Calculated properties

Compound, Symmetry, Method, Magnetization M [μB/atom]
trigonal Cl4PbTi4, "P-3m1, trigonal", optB86b-vdW, 0.00
cubic MgPtSi, "P213, cubic", r2SCAN, 0.00
hexagonal Cu2Si4Sr3, "P-62m, hexagonal", r²SCAN+rVV10, 0.00
trigonal La4O5Pt, "P-3m1, trigonal", r2SCAN, 0.00